Cu (copper) [Fm3̄m], solute element Ru at the (100)-oriented free surface, unreconstructed, with the step along [011], on the vicinal (9 -1 1) surface with terraces 11.4 Å wide, one Ru per 7.6 Å of step, with Ru attached to the step as an adatom by PBEsol (remark: converged only to about 0.04 eV) -> work function minus that of the bare surface -0.09 eV